First-principles data

Q: What does r2SCAN meta-GGA give for the (100) TiWO₅ surface (Pmn2₁) (7.6 Å thick film)?
A: The ionization potential (IP) is 7.34 eV.